[r2SCAN + SOC] cubic CdKF3, CB electrons: Seebeck coefficient at 900 K (doping 1e+18 per cm³) = -540 μV/K, Seebeck coefficient at 900 K (doping 1e+19 per cm³) = -343 μV/K, Seebeck coefficient at 900 K (doping 1e+20 per cm³) = -160 μV/K